Relaxed structures from a DFT study of an extra C atom in amorphous Ti35Al15N50

They can include metastable forms, forms that only their symmetry keeps from distorting, and reference structures, such as a clean host or a free molecule. Many lattices were held, and may come from another functional. Learned potentials proposed many of the starting structures, and made any amorphous part.

A cell of the glass with one added C atom (18 Al, 1 C, 60 N and 42 Ti atoms), relaxed in r2SCAN:
121
Lattice="10.8072 0.0812 0.0306 0.0777 10.971 -0.2084 0.0383 -0.2111 11.323" pbc="T T T"
N 9.207 7.601 -0.084
Ti 9.844 4.005 0.028
N 1.041 4.137 -0.014
Ti 5.817 5.036 -0.021
Al 3.477 6.929 -0.04
N 5.026 0.483 0.054
N 7.932 4.755 0.285
N 0.804 0.982 0.474
N 5.299 7.106 0.729
Ti 9.354 1.353 0.793
N 7.326 1.894 0.938
Ti 5.447 2.344 0.975
N 3.19 9.733 0.952
Al 2.356 4.767 1.117
Ti 9.263 9.481 1.151
N 0.428 9.157 1.434
Al 1.603 10.649 1.407
Ti 4.64 10.72 1.523
Ti 9.119 6.563 1.738
N 9.74 2.97 1.893
N 5.615 4.239 1.904
Ti 6.306 8.41 1.852
Ti 7.702 3.697 1.976
N 2.875 6.272 2.196
Ti 1.351 7.585 2.249
N 9.141 0.182 2.415
N 8.27 8.261 2.416
N 4.33 1.63 2.476
Ti 4.841 6 2.517
N 1.886 3.755 2.679
N 10.829 6.408 2.868
Ti 10.5 4.324 2.965
N 5.921 10.072 2.994
Al 2.565 2.1 3.129
N 8.424 5.33 3.264
N 1.541 0.525 3.378
Ti 7.913 10.153 3.358
N 5.804 7.374 3.52
Ti 5.051 3.334 3.642
Ti 9.367 1.742 3.655
Al 2.526 5.097 3.834
Ti 7.696 7.15 4.043
N 1.38 8.266 4.066
Ti 0.471 10.188 4.062
N 4.319 5.07 4.194
Ti 5.054 0.623 4.287
N 10.116 3.389 4.603
Al 7.019 2.148 4.802
N 3.55 2.257 4.76
Al 0.354 6.838 4.76
Ti 5.624 8.907 4.778
N 9.659 0.23 5.041
Ti 8.264 4.442 5.03
N 7.692 9.06 4.974
N 3.982 10.11 4.952
Ti 2.567 0.599 5.356
N 1.461 5.358 5.387
Ti 2.571 8.858 5.52
Al 5.424 5.512 5.636
N 7.215 6.235 5.812
C 6.296 3.677 5.976
Al 0.194 4.041 5.993
N 1.173 10.263 5.968
Ti 8.129 10.89 5.975
N 6.045 0.93 6.102
N 10.071 7.592 6.153
Ti 4.505 2.599 6.451
N 4.227 6.418 6.65
Ti 7.878 8.035 6.688
Ti 10.639 1.062 6.753
N 9.393 4.809 6.824
Ti 4.775 10.75 6.785
N 5.83 8.869 6.919
Al 2.716 5.418 6.97
N 3.091 1.062 7.187
Ti 10.48 9.272 7.23
N 8.83 1.58 7.317
N 0.586 2.759 7.283
N 2.729 8.558 7.382
Ti 6.971 2.1 7.625
Ti 7.421 5.312 7.639
N 3.48 3.825 7.702
Al 4.434 7.837 7.732
N 8.526 9.736 7.71
Ti 10.236 6.374 7.844
Ti 2.208 10.435 7.922
Al 2.237 2.458 8.038
N 1.484 5.873 8.306
Ti 9.57 3.355 8.422
N 8.364 6.912 8.366
N 0.187 0.094 8.487
Ti 6.596 9.932 8.451
N 7.648 3.666 8.659
N 4.333 10.411 8.755
Ti 1.94 7.731 8.927
N 10.728 8.167 8.856
Ti 8.958 0.488 9.067
N 6.924 0.876 9.389
Ti 8.808 8.585 9.449
Al 3.888 3.754 9.604
N 10.073 4.989 9.592
N 6.423 5.86 9.629
Ti 4.874 1.173 9.691
N 4.042 7.777 9.713
N 2.861 2.137 9.781
N 1.819 9.539 9.879
Al 1.063 5.279 10.031
N 6.861 8.97 10.121
Al 0.478 10.759 10.098
N 9.553 2.226 10.213
Ti 8.412 5.883 10.184
Al 5.814 7.462 10.275
Ti 7.484 2.621 10.358
N 5.459 3.058 10.424
Al 3.639 9.597 10.368
N 9.485 10.27 10.655
Ti 0.306 8.152 10.86
Al 1.59 2.208 11.038
N 3.653 4.89 11.03
N 1.61 6.798 11.061
Ti 7.048 -0.116 11.199

A cell of the glass with one added C atom (18 Al, 1 C, 60 N and 42 Ti atoms), relaxed in r2SCAN:
121
Lattice="10.8072 0.0812 0.0306 0.0777 10.971 -0.2084 0.0383 -0.2111 11.323" pbc="T T T"
N 9.202 7.594 -0.079
Ti 9.849 3.992 0.035
N 1.046 4.115 -0.008
Ti 5.808 5.024 -0.028
Al 3.483 6.91 -0.046
N 5.026 0.463 0.051
N 7.934 4.747 0.296
N 0.803 0.959 0.476
N 5.298 7.087 0.736
Ti 9.355 1.337 0.797
N 7.324 1.874 0.939
N 3.192 9.71 0.947
Ti 5.44 2.324 0.956
Al 2.362 4.743 1.123
Ti 9.266 9.461 1.157
N 0.427 9.132 1.427
Al 1.603 10.62 1.404
Ti 4.641 10.697 1.519
Ti 9.108 6.538 1.737
N 9.732 2.952 1.897
N 5.593 4.217 1.883
Ti 6.305 8.383 1.863
Ti 7.69 3.672 1.97
N 2.879 6.24 2.216
Ti 1.344 7.554 2.247
N 9.132 0.166 2.416
N 4.307 1.612 2.448
N 8.268 8.244 2.421
Ti 4.84 5.978 2.53
N 1.883 3.731 2.682
N 10.823 6.382 2.868
Ti 10.497 4.308 2.962
N 5.928 10.052 2.989
Al 2.545 2.065 3.115
N 8.424 5.306 3.273
N 1.528 0.494 3.368
Ti 7.911 10.131 3.365
N 5.801 7.355 3.538
Ti 5.013 3.28 3.577
Ti 9.346 1.733 3.662
Al 2.54 5.058 3.848
Ti 7.702 7.132 4.05
N 1.369 8.239 4.058
Ti 0.448 10.17 4.058
N 4.341 5.017 4.21
Ti 5.043 0.591 4.281
N 10.105 3.384 4.608
N 3.53 2.217 4.745
Al 6.981 2.166 4.827
Al 0.355 6.806 4.758
Ti 5.641 8.899 4.781
N 3.957 10.07 4.933
N 9.651 0.241 5.035
Ti 8.277 4.428 5.021
N 7.708 9.036 4.979
Ti 2.538 0.562 5.337
N 1.472 5.332 5.393
Ti 2.544 8.832 5.514
Al 5.438 5.446 5.652
N 7.213 6.175 5.823
N 6.241 3.668 5.973
Al 0.197 4.02 5.999
N 1.149 10.227 5.974
Ti 8.118 10.88 5.983
C 6.031 0.892 6.15
N 10.084 7.566 6.159
Ti 4.501 2.513 6.413
N 4.259 6.338 6.688
Ti 7.849 8.024 6.698
Ti 10.635 1.046 6.76
N 9.399 4.792 6.837
Ti 4.7 10.654 6.784
N 5.832 8.817 6.932
Al 2.728 5.368 6.98
N 3.075 1.023 7.182
Ti 10.473 9.248 7.225
N 8.828 1.567 7.326
N 0.588 2.74 7.288
N 2.767 8.538 7.373
Ti 6.97 2.063 7.67
N 3.497 3.776 7.698
Ti 7.473 5.326 7.654
Al 4.449 7.775 7.737
N 8.523 9.727 7.708
Ti 10.26 6.37 7.845
Ti 2.183 10.406 7.917
Al 2.242 2.426 8.036
N 1.495 5.85 8.308
Ti 9.571 3.346 8.429
N 8.376 6.908 8.373
Ti 6.592 9.934 8.438
N 0.179 0.078 8.495
N 7.648 3.662 8.655
N 4.337 10.393 8.766
Ti 1.952 7.715 8.922
N 10.732 8.147 8.858
Ti 8.96 0.479 9.075
N 6.921 0.868 9.393
Ti 8.807 8.577 9.448
Al 3.885 3.73 9.599
N 10.08 4.977 9.602
N 6.437 5.857 9.642
Ti 4.862 1.148 9.694
N 4.048 7.753 9.714
N 2.861 2.111 9.783
N 1.819 9.517 9.875
Al 1.073 5.257 10.035
N 6.856 8.966 10.099
Al 0.475 10.734 10.103
N 9.555 2.214 10.218
Ti 8.418 5.872 10.197
Al 5.821 7.456 10.284
Ti 7.493 2.62 10.37
N 5.46 3.045 10.41
Al 3.639 9.574 10.366
N 9.479 10.255 10.659
Ti 0.305 8.124 10.857
Al 1.587 2.185 11.038
N 3.651 4.871 11.023
N 1.617 6.778 11.063
Ti 7.049 -0.127 11.195

A cell of the glass after its guest was taken out (18 Al, 60 N and 42 Ti atoms), relaxed in r2SCAN:
120
Lattice="10.8072 0.0812 0.0306 0.0777 10.971 -0.2084 0.0383 -0.2111 11.323" pbc="T T T"
Al 3.49 6.935 -0.054
N 9.22 7.599 -0.066
Ti 9.833 3.981 0.033
N 1.031 4.122 0.01
Ti 5.795 5.016 -0.021
N 7.928 4.741 0.302
N 0.798 0.963 0.485
N 5.297 7.076 0.726
Ti 9.34 1.326 0.794
N 7.306 1.865 0.923
Ti 5.421 2.308 0.935
N 3.183 9.688 0.944
Al 2.347 4.773 1.137
Ti 9.269 9.446 1.158
Al 1.608 10.617 1.399
N 0.419 9.146 1.474
Ti 4.639 10.673 1.48
Ti 9.11 6.531 1.751
N 9.72 2.942 1.896
N 5.579 4.2 1.872
Ti 6.29 8.366 1.87
Ti 7.678 3.657 1.968
N 2.886 6.236 2.262
Ti 1.348 7.548 2.253
N 9.095 0.163 2.416
N 4.29 1.577 2.437
N 8.234 8.222 2.411
Ti 4.839 5.964 2.547
N 1.867 3.741 2.683
N 10.825 6.383 2.886
Ti 10.487 4.309 2.965
N 5.907 10.033 2.96
Al 2.525 2.074 3.103
N 8.426 5.28 3.287
Ti 7.875 10.13 3.349
N 1.532 0.492 3.364
Ti 5.015 3.262 3.564
N 5.787 7.354 3.551
Ti 9.363 1.726 3.654
Al 2.547 5.042 3.873
Ti 0.468 10.165 4.035
Ti 7.674 7.105 4.052
N 1.384 8.241 4.072
Ti 5.007 0.591 4.203
N 4.353 4.99 4.236
N 10.109 3.382 4.614
N 3.494 2.257 4.72
Al 6.962 2.096 4.819
Al 0.372 6.808 4.775
Ti 5.657 8.941 4.806
N 9.696 0.261 5.025
Ti 8.276 4.391 5.037
N 7.759 8.999 4.961
N 3.997 10.112 4.973
Ti 2.576 0.584 5.344
N 1.481 5.335 5.417
Ti 2.579 8.851 5.5
Al 5.433 5.442 5.676
N 7.208 6.137 5.841
N 1.179 10.247 5.943
N 6.212 3.57 6.011
Al 0.196 4.026 6.006
Ti 8.199 10.794 5.978
N 10.095 7.551 6.178
Ti 4.397 2.619 6.407
N 4.276 6.343 6.729
Ti 7.936 7.983 6.672
Ti 10.639 1.049 6.756
N 9.396 4.794 6.843
Ti 4.832 10.862 6.768
N 5.843 8.855 6.902
Al 2.719 5.405 7.014
N 3.04 1.082 7.162
Ti 10.52 9.236 7.237
N 8.828 1.558 7.304
N 0.56 2.751 7.306
N 2.694 8.505 7.36
Ti 6.957 2.034 7.626
N 3.442 3.809 7.744
Ti 7.435 5.328 7.703
Al 4.436 7.841 7.714
N 8.555 9.696 7.711
Ti 10.256 6.34 7.876
Ti 2.245 10.421 7.902
Al 2.203 2.441 8.072
N 1.484 5.86 8.345
Ti 9.552 3.333 8.41
N 8.386 6.903 8.392
Ti 6.624 9.93 8.373
N 0.208 0.076 8.478
N 7.607 3.611 8.623
N 4.318 10.411 8.669
N 10.745 8.151 8.87
Ti 1.957 7.718 8.954
Ti 8.974 0.478 9.059
N 6.936 0.858 9.383
Ti 8.818 8.579 9.45
Al 3.854 3.737 9.624
N 10.067 4.97 9.608
N 6.451 5.851 9.639
Ti 4.877 1.172 9.653
N 4.064 7.787 9.705
N 2.847 2.109 9.804
N 1.848 9.541 9.875
Al 1.057 5.271 10.067
N 6.877 8.97 10.101
Al 0.5 10.756 10.088
N 9.54 2.207 10.209
Ti 8.429 5.889 10.224
Ti 7.475 2.596 10.344
Al 5.832 7.457 10.272
Al 3.676 9.62 10.345
N 5.444 3.043 10.392
N 9.506 10.244 10.657
Ti 0.317 8.163 10.876
Ti 7.111 10.809 10.949
N 3.639 4.887 11.038
Al 1.589 2.196 11.071
N 1.616 6.787 11.111
N 5.033 0.207 11.314

A cell of the glass after its guest was taken out (18 Al, 60 N and 42 Ti atoms), relaxed in r2SCAN:
120
Lattice="10.8072 0.0812 0.0306 0.0777 10.971 -0.2084 0.0383 -0.2111 11.323" pbc="T T T"
N 1.555 6.986 -0.097
N 9.185 7.557 -0.056
Ti 9.823 3.955 0.039
N 1.021 4.102 0.027
Ti 5.79 4.998 -0.018
Al 3.479 6.923 -0.027
N 7.91 4.706 0.29
N 0.826 0.982 0.496
N 5.302 7.041 0.731
Ti 9.312 1.304 0.792
N 7.283 1.839 0.891
Ti 5.394 2.29 0.898
N 3.196 9.662 1.007
Al 2.328 4.762 1.157
Ti 9.247 9.405 1.175
Al 1.618 10.621 1.414
Ti 4.666 10.655 1.467
N 0.401 9.171 1.591
Ti 9.091 6.506 1.764
N 9.712 2.916 1.896
N 5.563 4.165 1.851
Ti 6.237 8.317 1.942
Ti 7.661 3.612 1.963
N 2.902 6.197 2.304
Ti 1.347 7.529 2.253
N 9.052 0.154 2.396
N 4.273 1.562 2.401
N 8.196 8.188 2.416
Ti 4.825 5.921 2.531
N 1.851 3.732 2.704
N 10.81 6.39 2.909
Ti 10.456 4.301 2.968
N 5.898 10.016 2.968
Al 2.528 2.072 3.095
N 8.395 5.26 3.308
Ti 7.864 10.121 3.348
N 1.532 0.502 3.377
Ti 5.038 3.251 3.545
Ti 9.441 1.67 3.64
N 5.692 7.303 3.716
Al 2.558 4.997 3.905
Ti 0.532 10.118 4.015
Ti 7.669 7.082 4.064
N 1.448 8.212 4.114
Ti 4.976 0.593 4.164
N 4.374 4.94 4.333
N 10.067 3.362 4.611
Al 7.021 1.974 4.73
N 3.536 2.259 4.696
Al 0.393 6.795 4.79
Ti 5.675 9.017 4.83
N 9.757 0.21 5.013
N 7.796 8.982 4.962
N 3.999 10.13 4.975
Ti 8.218 4.338 5.058
Ti 2.62 0.606 5.377
N 1.46 5.31 5.422
Al 5.24 6.201 5.369
Ti 2.653 8.78 5.534
N 7.095 6.14 5.876
N 1.237 10.318 5.894
N 6.484 3.34 6.011
Al 0.174 4.009 5.986
Ti 8.283 10.723 5.984
N 10.124 7.511 6.212
Ti 4.511 2.72 6.334
N 3.938 6.893 6.475
Ti 8.087 7.937 6.662
Ti 10.689 1.014 6.757
N 9.378 4.773 6.835
Ti 4.805 -0.051 6.942
N 5.841 8.925 6.875
Al 2.702 5.538 6.973
N 3.14 1.164 7.156
N 8.873 1.52 7.288
N 0.593 2.739 7.267
Ti 10.718 9.161 7.288
N 2.265 8.601 7.435
Ti 7.007 2.02 7.559
N 3.538 3.955 7.682
Ti 7.379 5.296 7.691
N 8.628 9.653 7.7
Al 4.285 8.206 7.795
Ti 10.251 6.255 7.927
Al 2.274 2.555 7.985
Ti 2.291 10.511 7.963
Ti 6.673 9.916 8.338
Ti 9.571 3.297 8.411
N 1.511 5.848 8.399
N 8.387 6.857 8.392
N 0.249 0.06 8.497
N 7.633 3.586 8.624
N 4.315 10.285 8.609
N 10.721 8.093 8.967
Ti 8.993 0.444 9.052
Ti 1.883 7.718 9.063
N 6.946 0.828 9.36
Ti 8.831 8.551 9.445
Ti 4.877 1.169 9.588
Al 3.879 3.784 9.591
N 10.07 4.949 9.618
N 6.417 5.821 9.596
N 2.847 2.16 9.727
N 4.031 7.789 9.727
N 1.866 9.566 9.957
Al 1.06 5.271 10.119
N 6.865 8.945 10.06
Al 0.508 10.76 10.118
N 9.536 2.174 10.209
Ti 8.416 5.861 10.223
Ti 7.46 2.55 10.31
Al 5.818 7.433 10.251
N 5.439 3.018 10.361
Al 3.687 9.626 10.393
N 9.539 10.202 10.665
Ti 7.071 10.768 10.923
Al 1.605 2.197 11.024
N 3.623 4.877 11.046
Ti 0.284 8.199 10.964
N 4.977 0.177 11.254

A cell of the glass with one added C atom (18 Al, 1 C, 60 N and 42 Ti atoms), relaxed in r2SCAN:
121
Lattice="10.8903 0.0109 0.2212 0.0112 11.0029 0.2859 0.2182 0.2898 10.8402" pbc="T T T"
N 5.91 0.255 0.202
N 3.142 0.377 0.414
Ti 7.245 6.664 0.506
Ti 1.473 7.669 0.547
Ti 4.965 2.081 0.716
Ti 4.429 9.93 0.67
N 4.372 4.356 0.779
N 0.462 6.171 0.795
N 0.439 9.511 0.84
Ti 4.31 6.537 1.149
N 6.988 8.685 1.238
N 1.763 3.694 1.334
Ti 10.267 0.169 1.47
N 6.72 2.604 1.646
Ti 7.424 0.714 1.688
Ti 0.066 2.822 1.775
Ti 8.883 8.851 1.755
C 7.859 5.082 1.88
Ti 9.754 5.473 1.907
N 4.128 8.502 1.966
Ti 5.943 4.511 2.122
Al 2.435 0.732 2.154
N 9.179 1.827 2.187
Ti 1.395 5.535 2.496
N 3.927 1.754 2.626
Ti 3.425 3.757 2.558
N 5.776 6.501 2.58
Al 5.887 8.36 2.699
N 9.358 7.304 2.906
N 0.768 1.212 3.002
N 1.452 7.468 3.028
N 8.714 10.363 3.01
Ti 8.367 3.41 3.226
N 6.158 0.141 3.28
Al 2.904 8.53 3.347
Ti 5.743 2.28 3.43
N 10.559 4.285 3.369
Ti 7.659 6.408 3.505
N 2.774 10.339 3.739
Al 4.384 0.162 3.85
Ti 9.619 0.747 3.909
N 5.022 4.038 3.966
N 2.586 4.943 3.972
Al 10.718 7.978 4.051
Ti 4.682 5.97 4.193
N 6.84 8.33 4.344
Al 7.434 10.051 4.38
N 7.434 2.321 4.674
Ti 0.485 2.672 4.711
N 8.19 5.022 4.675
N 10.677 9.699 4.753
Al 1.249 10.794 4.777
N 3.524 7.639 4.946
Al 9.972 5.093 4.99
Ti 1.948 6.352 5.125
Ti 6.568 4.107 5.393
Ti 3.425 3.834 5.49
N 10.802 6.683 5.459
N 10.565 1.002 5.837
Ti 6.142 1.143 5.786
N 5.899 6.017 5.847
N 2.051 2.477 5.915
N 4.666 10.806 5.979
Ti 8.832 2.287 6.134
Al 6.639 7.747 6.089
N 8.049 10.741 6.052
Ti 3.517 9.186 6.242
N 10.328 3.806 6.262
Al 9.842 10.141 6.323
N 4.885 2.893 6.568
N 2.017 10.534 6.561
Ti 3.576 1.24 6.681
N 2.659 5.292 6.806
Ti 4.179 6.569 6.82
N 7.705 3.858 7.128
Al 10.008 7.015 7.077
Ti 1.098 4.055 7.237
Ti 1.013 1.119 7.27
N 8.069 7.156 7.252
N 5.277 8.396 7.251
Al 7.837 0.222 7.634
N 2.721 7.952 7.614
N 10.125 8.846 7.642
Ti 6.949 5.579 7.739
N 5.894 0.78 7.857
Ti 1.156 9.23 7.931
Ti 3.964 3.936 8.184
Al 5.635 9.919 8.219
Ti 9.382 4.022 8.306
N 10.717 5.737 8.331
Ti 6.777 2.557 8.376
N 5.015 5.582 8.442
N 2.732 1.282 8.51
N 10.939 2.755 8.569
Ti 1.89 6.472 8.615
Al 8.473 8.363 8.611
N 7.369 9.745 8.925
N 0.368 10.834 8.933
Ti 4.465 7.712 9.242
Ti 4.487 1.075 9.349
N 2.208 4.377 9.266
Ti 9.826 1.347 9.52
N 0.815 7.964 9.5
N 8.367 2.621 9.566
N 5.192 3.011 9.576
N 7.634 5.188 9.64
N 4.471 9.735 9.685
Al 0.784 3.412 9.991
Ti 1.74 0.43 10.083
Al 5.73 5.006 10.094
Ti 10.389 6.423 10.224
N 3.091 6.868 10.337
Ti 10.494 9.44 10.286
N 9.041 7.87 10.368
N 5.776 7.066 10.49
Al 7.381 10.258 10.7
N 0.566 1.743 10.835
Al 2.826 5.031 10.906
Ti 8.302 3.984 11.094
N 10.256 4.378 11.073
N 9.072 10.929 11.171

A cell of the glass with one added C atom (18 Al, 1 C, 60 N and 42 Ti atoms), relaxed in r2SCAN:
121
Lattice="10.8903 0.0109 0.2212 0.0112 11.0029 0.2859 0.2182 0.2898 10.8402" pbc="T T T"
Ti 5.26 2.34 0.628
Ti 1.206 7.471 0.596
Ti 7.108 7.05 0.666
Ti 4.507 9.853 0.67
N 4.612 4.473 0.782
N 3.024 10.998 0.765
N 8.028 5.345 0.864
N 0.027 6.019 0.935
N 0.2 9.253 0.879
N 1.792 3.725 1.238
Ti 4.349 6.596 1.188
N 6.878 9.011 1.263
Ti 10.301 0.059 1.376
Ti 7.504 0.606 1.653
N 6.974 2.631 1.703
Ti 8.904 8.882 1.69
Ti 0.246 2.62 1.848
N 9.377 1.66 2.125
N 4.168 8.454 2.053
Al 2.631 0.674 2.174
N 4.032 1.901 2.216
Ti 6.496 4.626 2.234
Ti 9.37 5.491 2.281
Ti 3.562 3.87 2.438
Ti 1.256 5.364 2.451
N 6.014 6.654 2.567
Al 5.902 8.707 2.829
N 0.948 1.151 3.012
N 1.377 7.388 3.008
N 9.133 7.385 3.01
N 8.76 10.333 3.056
Ti 8.456 2.945 3.234
Ti 5.712 2.176 3.297
Al 2.853 8.474 3.348
N 10.625 4.111 3.414
N 6.093 10.958 3.404
N 5.111 4.042 3.792
N 2.892 10.31 3.826
Ti 9.86 0.568 3.877
N 2.624 4.898 3.888
N 8.095 4.886 3.927
Ti 7.411 6.738 3.93
Ti 4.61 5.975 4.057
Al 10.647 7.927 4.063
Al 4.512 11.028 4.386
N 6.796 8.565 4.543
Al 7.465 10.247 4.476
N 7.263 2.257 4.669
Ti 0.477 2.624 4.725
N 10.753 9.631 4.83
Al 9.823 4.945 4.946
N 3.45 7.568 4.947
Al 1.354 10.722 4.854
Ti 1.872 6.251 5.045
Ti 6.607 4.156 5.173
Ti 3.486 3.77 5.406
N 10.632 6.564 5.421
N 6.043 6.116 5.631
N 10.662 0.921 5.86
Ti 6.006 1.347 5.883
N 2.094 2.444 5.926
Ti 8.756 2.204 6.085
N 8.134 10.919 6.126
N 10.275 3.722 6.239
Al 6.597 7.856 6.222
N 4.789 10.629 6.189
Ti 3.503 9.076 6.299
Al 9.891 10.135 6.404
N 4.995 3.018 6.593
N 2.092 10.463 6.617
Ti 3.589 1.165 6.714
N 2.645 5.248 6.729
Ti 4.168 6.506 6.725
N 7.784 3.983 6.807
Al 9.986 6.986 7.105
Ti 1.071 1.074 7.229
Ti 1.089 4.027 7.161
N 8.035 7.163 7.287
N 5.209 8.3 7.335
Ti 6.912 5.538 7.556
Al 7.705 0.337 7.673
N 2.723 7.825 7.684
N 10.101 8.818 7.707
N 5.772 0.869 7.886
Ti 1.21 9.185 8.032
Ti 3.949 4.005 8.102
Al 5.532 9.971 8.085
Ti 6.655 2.789 8.177
Ti 9.397 3.869 8.248
N 0.263 2.669 8.29
N 10.703 5.702 8.332
C 8.522 1.916 8.379
N 5.01 5.628 8.37
N 2.778 1.135 8.543
Al 8.408 8.409 8.606
Ti 1.789 6.409 8.675
N 7.304 9.818 8.845
N 0.285 10.82 8.869
N 2.261 4.389 9.239
Ti 4.395 7.732 9.229
N 7.47 4.545 9.279
Ti 4.534 1.099 9.407
Ti 10.065 1.251 9.534
N 5.062 3.045 9.547
N 0.695 7.803 9.545
N 4.533 9.682 9.682
Al 0.913 3.317 9.952
Al 5.803 5.1 10.002
Ti 10.418 9.359 10.193
Ti 10.104 6.261 10.315
Ti 1.832 11.247 10.302
N 5.867 7.042 10.416
N 8.91 7.957 10.38
N 10.102 4.084 10.497
N 3.036 6.861 10.466
Al 7.343 10.423 10.596
N 0.683 1.659 10.829
Al 2.981 4.985 10.848
N 6.053 0.683 10.93
Ti 8.302 3.848 10.96
N 9.053 10.985 11.127

A cell of the glass after its guest was taken out (18 Al, 60 N and 42 Ti atoms), relaxed in r2SCAN:
120
Lattice="10.8903 0.0109 0.2212 0.0112 11.0029 0.2859 0.2182 0.2898 10.8402" pbc="T T T"
Ti 5.26 2.328 0.64
Ti 1.213 7.496 0.576
Ti 7.106 7.049 0.684
Ti 4.472 9.851 0.674
N 4.618 4.461 0.79
N 2.996 11.01 0.754
N 8.001 5.34 0.877
N 0.195 9.277 0.852
N 0.035 6.067 0.97
Ti 4.347 6.581 1.191
Ti 10.274 0.071 1.332
N 1.818 3.741 1.266
N 6.87 9.008 1.266
Ti 7.496 0.609 1.625
N 6.966 2.629 1.716
Ti 8.9 8.875 1.669
Ti 0.243 2.642 1.825
N 9.368 1.68 2.091
N 4.159 8.447 2.052
Al 2.632 0.675 2.175
N 4.038 1.899 2.235
Ti 6.499 4.619 2.25
Ti 9.374 5.49 2.273
Ti 3.568 3.863 2.445
Ti 1.27 5.388 2.456
N 6.012 6.65 2.577
Al 5.895 8.702 2.832
N 0.942 1.161 2.977
N 1.384 7.401 3.02
N 9.126 7.388 3.006
N 8.761 10.338 3.028
Ti 8.461 2.94 3.243
Ti 5.724 2.162 3.32
N 10.635 4.116 3.396
Al 2.858 8.478 3.359
N 6.087 10.946 3.4
Ti 9.87 0.564 3.839
N 5.13 4.04 3.812
N 2.891 10.317 3.835
N 2.639 4.912 3.904
N 8.108 4.88 3.945
Ti 7.413 6.734 3.938
Ti 4.623 5.974 4.071
Al 10.647 7.934 4.056
Al 4.518 11.024 4.4
N 6.796 8.554 4.549
Al 7.473 10.233 4.453
N 7.282 2.235 4.684
Ti 0.482 2.637 4.719
N 10.745 9.639 4.824
Al 9.843 4.96 4.931
Al 1.347 10.726 4.858
N 3.47 7.57 4.952
Ti 1.881 6.25 5.072
Ti 6.629 4.119 5.22
Ti 3.524 3.769 5.415
N 10.634 6.582 5.413
N 6.051 6.101 5.636
N 10.673 0.931 5.819
Ti 6.05 1.296 5.912
N 2.099 2.458 5.919
Ti 8.789 2.165 6.066
N 8.121 10.896 6.103
N 10.307 3.745 6.221
Al 6.604 7.839 6.234
N 4.79 10.628 6.212
Ti 3.509 9.073 6.31
Al 9.873 10.146 6.399
N 5.046 3.009 6.608
N 2.092 10.473 6.621
Ti 3.578 1.167 6.707
N 2.664 5.243 6.739
Ti 4.184 6.499 6.735
N 7.831 3.865 6.879
Ti 1.144 3.993 7.143
Al 9.97 7.007 7.085
Ti 1.043 1.073 7.227
N 8.031 7.131 7.305
N 5.212 8.296 7.341
Ti 6.899 5.485 7.56
Al 7.8 0.362 7.702
N 2.717 7.823 7.679
N 10.091 8.822 7.703
N 5.813 0.864 7.929
Ti 1.205 9.197 8.024
Ti 3.974 3.997 8.104
Al 5.55 9.976 8.083
Ti 6.619 2.759 8.182
Ti 9.447 4.082 8.264
N 10.666 5.72 8.319
N 5.015 5.631 8.396
N 2.75 1.174 8.533
N 10.968 2.684 8.466
Al 8.395 8.392 8.613
Ti 1.798 6.409 8.671
N 7.303 9.81 8.835
N 0.255 10.829 8.843
N 2.229 4.342 9.211
Ti 4.398 7.724 9.237
N 7.491 4.502 9.301
Ti 4.516 1.097 9.413
Ti 9.997 1.259 9.499
N 0.689 7.804 9.534
N 5.056 3.041 9.559
N 4.527 9.688 9.68
Al 0.851 3.3 9.887
Al 5.828 5.096 10.017
Ti 10.402 9.371 10.166
Ti 10.126 6.306 10.349
Ti 1.799 11.258 10.28
N 3.029 6.819 10.449
N 5.868 7.037 10.429
N 8.904 7.973 10.401
N 10.151 4.184 10.55
Al 7.304 10.406 10.588
N 0.631 1.659 10.768
Al 2.983 4.94 10.818
N 6.026 0.673 10.944
Ti 8.349 3.829 10.983
N 9.008 11.009 11.091
